DFT results

Ni4Pd3Cu [P4/mmm], u: 3.0, double counting: fixed, bands: pbesol, kelvin: 600 / PBEsol+DMFT at 600 K with U = 3 eV and a fixed double counting / magnetic-ion character at the poorer band edge in DMFT, set to 0 if gapless or if a wide band determines the gap 0.00 %
monoclinic MnSb2Se5 [P2_1/c] / r2SCAN+rVV10 (remark: the magnetic order is undecided) / net magnetic moment μ 0.40 μB per atom
YMoSbO7 [P63mc] / r2SCAN+rVV10 / computed Eg (direct) 2.47 eV
rhombohedral Cr3WO6 [R-3] / r2SCAN+U / net magnetic moment μ 0.00 μB per atom
FeSbO4 [I41md] / r2SCAN+U / mass per unit volume 6.03 g/cm3 / decomposition energy (negative if stable) -80 meV atom⁻¹ [measured: FeSbO4 (rutile, P42/mnm): density = 6 g/cm³ (powder)]
trigonal Ge2Sb2Te5, start: HSE06 / G0W0 from HSE06 with spin-orbit coupling / energy margin of the class assignment at the G0W0 level 0.19 eV / signed inversion gap at the G0W0 level (negative when bands are inverted) -0.19 eV
tetragonal Zr2PNO5F6 [I4_1md] / r²SCAN / net magnetic moment μ 0.00 μB per atom
GeV2S7 [P1] / r2SCAN+rVV10 / atomic volume 22.2 Å^3/atom
rhombohedral BaLaO2 [R-3m] / r2SCAN+rVV10 / formation energy -3.02 eV per atom
trigonal Al2HfN3 [P-3m1] / r²SCAN / mass per unit volume 8.05 g/cm3 / decomposition energy (negative if stable) 298 meV atom⁻¹ / cohesion energy 6.08 eV per atom / DOS at EF 0.13 per eV per atom
BiScTe3 [Fddd] / r2SCAN+rVV10 / formation energy -0.82 eV per atom
perovskite CeTaN3 [Pnma] / r2SCANh / atomic volume 12.5 Å^3/atom
tetragonal Fe2Ga2Te5 [P4] / r2SCAN+rVV10 / largest atomic magnetic moment 3.29 μB / saturation magnetic polarisation Js 0.00 T / energetic preference for ferromagnetism over the lowest-lying alternative ordering -30 meV per magnetic atom
orthorhombic V2BeH6 [Immm] / a learned potential, on a structure that the potential relaxed and DFT didn't / volume of the MLFF-optimized structure without DFT optimization 5.80 Å^3/atom / MLFF formation energy E_form of the MLFF-optimised structure without DFT re-optimisation -0.007 eV per atom / machine-learned force field energy above the hull of competing phases (MLFF-optimised geometry, not optimised by DFT) 174 meV atom⁻¹
cubic Li4Si3(BF4)4F12 [I-43m] / DD-r2SCANH / computed energy gap 14.84 eV
orthorhombic La2Te3 [Pnma], non-spin-polarized / r2SCAN+rVV10 / atomic volume 34.2 Å^3/atom